Simulation summary

HSE06 predicts that Ge3SiC4 (space group Pm) has a calculated band gap of 0.0 eV.
HSE03 gives cubic Ga1 Ir1 Sr1 Ti1 (space group F-43m) a calculated band gap of 0.8 eV.